1. bare (001) surface of monoclinic HfO2, O atom (bonded to Ru, and to O and Hf of the surface) of intact adsorbed RuO4, surface coverage 0.95 nm⁻²: PBEsol ΔSCF on r2SCAN+rVV10 geometries (remark: not checked against measurements; the surface is metastable, as it has a lower form; a bond of the surface opens; less sure, as electrons probably drifted into a level that the hole pulls down) O 1s core-electron binding energy shift (ΔCEBE) relative to O bound to Ru in an isolated RuO4 molecule -0.20 eV
2. fluorinated wurtzite ZnO(10-10), with 11.9 F per nm², ligand transfer F* + TaCl5 → Cl* + TaFCl4, which hands Cl to a top Zn atom (originally bonded to 4 F and 1 O), 1.34 nm² cell: r2SCAN+rVV10 (remark: this method missed its lab check on barriers; a higher saddle may lie on the way; a lower path may exist; a more strongly bound state lies off this path; the surface is metastable, as it has a lower form) overall barrier including desorption (largest rise from any state to a later one) 1.22 eV
3. amorphous In-Ga mixed oxide with a molar In-to-Ga ratio of 2:1, O atom (bonded to 2 In and 1 Ga; 3.29 Å from the defect) at an O vacancy (charge 0; the missing O was bonded to 3 In; nearest metals In at 1.7 Å, In at 2.0 Å, In at 2.2 Å, In at 3.2 Å and In at 3.3 Å): LAK on r2SCAN geometries (remark: such values missed their lab check; a learned potential made the glass) C_Q(¹⁷O) 4.87 MHz
4. hydroxylated α-Al2O3(1-102), with 4.1 terminal OH and 4.1 bridging OH per nm², after replacing 5.8 OH per nm² by Br, A = 1.22 nm² per surface cell: r2SCAN+rVV10 (remark: a rebuilt layer, which a real surface needn't reach; the starting surface has a lower form) q_Br from Bader charge analysis, averaged over added Br with 2 Al in the first coordination shell -0.77 e, average Br-Al distance for added Br with 2 bonded Al neighbors 2.548 angstrom
5. clean InAs(110) slab, surface In atom (bonded to 3 As, and to Cl of the adsorbate; 0.3 Å below the adsorbate-free surface's top heavy atom) beside the adsorbed product of the step TiCl4 → TiCl3* + Cl*, surface coverage 0.64 nm⁻²: r2SCAN ΔSCF on r2SCAN+rVV10 geometries (remark: its lab check passed, but had no case like this; its calibration, in a metal, may not carry over; the product may have lower forms) In 3d5/2 core-level binding energy (CLBE, from the surface's pre-adsorption vacuum level, aligned to one measured peak) 449.12 eV
6. hydroxylated rutile SnO2(110) with 4.7 on-top OH and 4.7 bridging OH per square nanometre, reaction OH* + AcOH → OAc* + H2O (surface group's replacement), lateral cell area of 1.29 nm²: r2SCAN+rVV10 (remark: sensitive to the slab's thickness) product-state bond length of the newly formed Sn–O bond 2.06 angstrom
7. InAs (F-43m) with Al on 3.12% of the In sites (5.6×10²⁰ cm⁻³), periodic array of neutral dopants, at the undoped r2SCAN+rVV10 lattice, no spin-orbit coupling: HSE06 on r2SCAN geometries (remark: not checked against measurements) number of itinerant carriers in the host bands per dopant 0.00, computed undoped host band gap 0.381 eV, computed bandgap from the top of the filled bands to the bottom of the empty bands in the doped cell, on the sampled k-mesh 0.409 eV
8. zirconia (ZrO2) [Pca2_1, orthorhombic], polar orthorhombic, axes b < c < a, shear on the (001) plane along [100], other stress components relaxed: r2SCAN meta-GGA small-strain shear modulus 85 GPa
9. reaction Co(EtCp)2* → Co(cyclo[C(CHCH3)CHCHCHCH])(EtCp)* + H* on Si-terminated CoSi2(111) precovered with 4.7 I per nm², lateral cell area: 1.49 nm²: RPBE//rev-vdW-DF2 (remark: includes a transfer of charge that depends on the cell, and is probably overstated) activation energy from the adsorbed reactant 1.43 eV
10. ordered Ga0.5Al0.5Sb [P-4m2, tetragonal], Ba on the Ga site, chemically ordered alloy: DD-RSH-CAM (remark: a further charge may be stable; this method missed its lab check) highest stable charge q 0.00 e, lower end of the stable charge-state range -1 e
11. a-In–Ga–Zn–O with cation ratio In:Ga:Zn = 3:1:2, Zn atom (bonded to 6 O; 3.64 Å from the defect) at an O vacancy holding one H (charge +1; as H on metal; the missing O was bonded to 1 In and 2 Zn; nearest metals Zn at 1.9 Å, Zn at 2.0 Å, In at 2.1 Å, In at 3.3 Å and Ga at 3.4 Å): r2SCAN meta-GGA (remark: not checked against measurements; a learned potential made the glass; without the cell's charged background, about 0.2 eV higher per unit of positive charge; with the core hole its sign may differ) initial-state chemical shift of the Zn 1s binding energy from its mean in the defect-free film -0.29 eV, initial-state zinc 1s core-electron binding energy minus that of the same atom without the defect 0.03 eV
12. otherwise H-covered Si(001)-2×1, reaction Si4H10(g) → Si2H5* + Si2H5* (dissociative adsorption) at neighbouring atoms of two dimers in one row (bare Si and bare Si), 2.36 nm² cell: r2SCAN+rVV10 (remark: not checked against measurements) adsorption energy before reaction (negative if bound) -0.66 eV, E(product) − E(separated reactants) -2.77 eV
13. a-HfSiO4, reaction Si-O + CH3OH → Si-OCH3 + H-O of one molecule with one Si-O bond, representative scissile bond of 1.62 Å, attacked Si center 4-fold coordinated by O, departing O 2-fold by Si with a bond angle of 133°: r2SCAN on r2SCAN+rVV10 geometries (remark: barely checked against measurements; a learned potential made the glass; probably about 0.2 eV too low, to judge by coupled cluster on molecules; the search is unsure in glasses with a metal) relative TS energy ΔE_TS (w.r.t. the gas-phase reactant and guest-free glass) 2.24 eV, activation energy E_a from the lowest-energy pre-reaction state at the bond 0.84 eV
14. wurtzite AlN [P63mc], Fe on Al's site, charge +2, 3 unpaired electrons, no free-carrier scattering, averaged over directions: r2SCAN + T-matrix and Boltzmann transport (remark: this method missed its lab check on dopants that give free carriers; the defect's scattering is probably a little low; leaves out scattering by the defect's spin or reorientation; rough, as its electronic state depends on the k-points; the force constants are rough) phonon thermal conductivity at 300 K and a defect density of 1 × 10¹⁷ cm⁻³ 343 W m-1 K-1, κ_ph (T = 300 K, n_def = 1 × 10¹⁸ cm⁻³) 333 W m-1 K-1, phononic thermal conductivity at 300 K with 1 × 10¹⁹ defects per cubic centimetre 267 W m-1 K-1, κ_ph (T = 300 K, N_def = 1 × 10²⁰ cm⁻³) 121 W m-1 K-1, phonon heat conductivity for 1 × 10²¹ defects per cubic centimeter at 300 K 35.4 W m-1 K-1
15. the third transition state in the aqueous cleavage of the Si-N bond of Si(CH3)(NH2)2-NHSiH3 (a cluster model of SiCN) by F⁻ with NH4⁺, 3 further explicit waters, etchant at 1 mol/L, its parts already together, associative path; at this point: H transfer: B3LYP-D4/C-PCM Si-N bond distance (bond to the leaving group) 1.956 angstrom, absolute value of the imaginary frequency 1107 1/cm
16. a-GeSe2, reaction Ge-Se + HF → Ge-F + H-Se of one molecule with one Ge-Se bond, attack on Ge bonded to 4 Se, cleaving one 2.4 Å bond to Se that bridges 2 Ge at 79°, site chosen for low product energy: rev-vdW-DF2 on r2SCAN+rVV10 geometries (remark: the same calculation in r2SCAN+rVV10 missed its lab check on reaction energies; a learned potential made the glass) ΔE_rxn (vs. free molecule + empty glass, negative = favourable) -0.22 eV
17. gallium arsenide (GaAs), Os on the Ga site, net spin moment: 1 μB for charge 0, 2 μB for charge -1: HISS (remark: the spin is unsure; such values missed their lab check) Franck–Condon relaxation energy in charge state 0 after a vertical transition from charge state -1 0.17 eV, Huang-Rhys parameter for charge state 0, from the relaxed geometry of charge state -1 12, effective phonon energy at charge 0, 0/-1 configuration coordinate 14 meV, Franck–Condon relaxation energy in charge state -1 after a vertical transition from charge state 0 0.16 eV, Huang-Rhys parameter for charge state -1, from the relaxed geometry of charge state 0 11, effective phonon energy at charge -1, 0/-1 configuration coordinate 14 meV
18. surface reaction Rh(CH2CHCH2)3_ads → Rh(CH2CHCH2)2_ads + CH2CHCH2_ads on Rh(111) with an I precoverage of 3.8 × 10¹⁴ atoms/cm², lateral cell area: 1.57 nm²: RPBE//rev-vdW-DF2 (remark: only an estimate, as no saddle converged; the reactant is unbound in this method, so this means little) activation energy from the adsorbed reactant 0.36 eV
19. α-cristobalite SiO2(101) with 4.9 single silanols per nm², Cl atom (in Cl3V; bonded to V) of the adsorbed product of the step O-H* + VCl4 → O-VCl3* + HCl, coverage 0.61 per nm²: r2SCAN+rVV10 (remark: the product may have lower forms) internuclear distance of the chlorine-vanadium bond 2.19 angstrom, z coordinate relative to the highest non-hydrogen atom of the slab without adsorbate 2.4 angstrom
20. (2×2)-O/Ru(0001), 0.25 ML in hcp hollow sites, band of the C-H stretch of CH2 bonded to C and two Ru (the higher in wavenumber of 2 such; one mode per cell) at the reacting site after the step ZnEt2 → ZnEt* + Et*, A_cell = 1.0 nm²: r2SCAN+rVV10 (remark: the product may have lower forms) average length of the stretching bonds 1.096 angstrom, bond-projected interatomic force constant in Cartesian coordinates 29.6 eV/Å²
21. a-In–Ga–Zn–O with cation ratio In:Ga:Zn = 1:4:1, metal with a share of the trapped electrons at interstitial H (charge -1; with two electrons trapped on metals): HSE06 on r2SCAN geometries (remark: such values missed their lab check, which had only other elements; a learned potential made the glass; some sites may ionize in a larger cell; some sites aren't minima in HSE06; most sites include a lasting rearrangement of the glass; most sites are probably less stable than at charge +1) mean absolute ¹¹⁵In NQCC (C_Q) for the 8 sites with 5 O in the first coordination shell 268 MHz
22. bare zinc-blende ZnS(110), O atom (bonded to H and C; donating an H bond to O) of intact adsorbed acetylacetone (enol), coverage 0.82 per nm²: r2SCAN+rVV10 internuclear distance of the oxygen-hydrogen bond 1.02 angstrom, internuclear distance of the oxygen-carbon bond 1.32 angstrom, H-bond distance between its own H and the accepting O atom 1.59 angstrom, z coordinate relative to the highest non-hydrogen atom of the slab without adsorbate 1.3 angstrom
23. V_N with F added near the fully strained Al0.25Ga0.75N/GaN(0001) interface, 1.0 Å into the Al0.25Ga0.75N from interface 1, the Ga face, (0001), of GaN against Al0.25Ga0.75N: HSE06 hybrid DFT (remark: one site in one model) M_tot (spin) for charge state +1 1 μ_B, minimum bond length at the F atom (F–Ga bond), charge state +1 2.042 angstrom, IAO partial charge on F (charge state +1) -0.43 e, largest Hirshfeld-projected spin on any one atom, an Ga atom, charge state +1 0.33 μ_B
24. Sn-N bond-breaking reaction in wet etching of an oxidized tin nitride surface (modeled as the cluster SnF3-NHSn(OH)3) by aqueous HCl, 3 more waters included explicitly, 1 mol dm⁻³ etchant with its components already associated, metal first takes up the new ligand: PBE0-D3(BJ)/SMD//B3LYP-D4 (remark: this method missed its lab check; the change with temperature is unreliable; rough, as its top isn't a saddle; the metal has fewer neighbors than in many solids, so may react far more easily than its film; the metal may hold too few waters; ωB97M-V's barriers on metals are below measured ones; forms with a further bridge, which can be much lower, were left out) log10 of the Eyring rate constant per bond (s⁻¹) at 80 °C and 1 M preassociated etchant -0.5
25. amorphous In-Ga-Zn oxide (In:Ga:Zn = 3:2:1), Zn atom (bonded to 4 O at 1.88 to 2.08 Å), defect-free, quenched sample 7: r2SCAN with semicore states (remark: such values missed their lab check; a learned potential made the glass) QCC C_Q for Zn-67 -24.3 MHz
26. the reaction Co(acac)3* → Co(CH3C(O)CHC(CH2)O)(acac)2* + H* on Co/Si-terminated CoSi(100) precovered with 5.1 Cl per nm², 1.56 nm² cell, acac: acetylacetonate: RPBE//rev-vdW-DF2 transition-state level on the energy profile, with the gas-phase reactant as zero 5.47 eV
27. clean InP(110) slab, O atom (bonded to 2 H, and to In of the surface) of intact adsorbed H2O, surface coverage 0.68 nm⁻²: r2SCAN ΔSCF on r2SCAN+rVV10 geometries (remark: not checked against measurements) ΔBE(O 1s) vs. gas-phase H2O (reference O bonded to 2 H) -1.61 eV, O 1s initial-state shift vs. O bound to 2 H in H2O(g) 1.74 eV, final-state relaxation contribution to the O 1s chemical shift from oxygen bonded to 2 hydrogen atoms in the free H2O molecule -3.35 eV
28. ordered Hf0.5Zr0.5O2 [Pc, monoclinic], Sr on the Hf site, net spin moment: 1 μB for charge -1, 0 μB for charge -2: r2SCAN meta-GGA (remark: one charge is never the lowest (negative U)) configuration coordinate displacement ΔQ for the -1/-2 transition 2.98 amu^½ Å, max. atomic displacement, -1/-2 0.26 angstrom
29. γ-InSe (R3m) with 6.25 % of the In atoms substituted by Cd, i.e. 1.1×10²¹ Cd per cm³, layered bulk, q = 0 dopants in a periodic supercell, site adjacent to 3 Se and 1 In on the −z side of its layer, cell fixed at the host r2SCAN+rVV10 lattice, dopant site 3m, spin-orbit coupling not included: HSE06 on r2SCAN+rVV10 geometries (remark: not checked against measurements; another form is close in energy, and other methods may prefer it; unreliable, as the coarse k-mesh may polarize the carriers falsely) total spin moment per impurity 0.88 μ_B, atom-resolved magnetic moment M(Cd) 0.04 μ_B, moment carried by the atoms neighbouring cadmium 0.23 μ_B
30. reaction Ni(EtCp)* → Ni* + (EtCp)* on Ni/Si-terminated NiSi(010) (axes b < a < c): optB88-vdW//rev-vdW-DF2 (remark: this method puts whole depositions too far uphill) ΔE_r (each adsorbed species calculated separately) -0.29 eV
31. germanium (Ge), S on a lattice site next to Sn on a lattice site, net spin moment: 0 μB for charge +2, 1 μB for charge +1: HSE06 hybrid DFT configuration coordinate displacement ΔQ for the +2/+1 transition 1.16 amu^½ Å, max. atomic displacement, +2/+1 0.04 angstrom
32. reaction HF* + O* → OH* + F* on Al/Cu-terminated η2-CuAl(001) (axes b < c < a): RPBE//rev-vdW-DF2 (remark: not checked against measurements) ΔE_r (each adsorbed species calculated separately) -1.69 eV